We ran RPBE//r2SCAN+rVV10 on the etch step *HfF5 + *O + HF(g) + H2O(g) → *HfF5-F + *O-H + H2O(g) (HF splitting its H-F bond over HfF5 and O, with H2O as the proton's relay) on F-terminated m-HfO<sub>2</sub>(-111) (18.3 F nm⁻²) (lateral cell area of 1.31 nm²) (remark: not checked against measurements; a barrierless path may exist; a higher saddle may lie on the way; other bonds change too; the saddle covers only a later part of the step; the saddle may be that of another motion; the surface is metastable, as it has a lower form) and found that its activation barrier (from the start of the path) is 1.58 eV, its transition-state energy (relative to the separated reactants) is 0.68 eV and its overall barrier (largest rise from any state to a later one, desorption included) is 1.77 eV.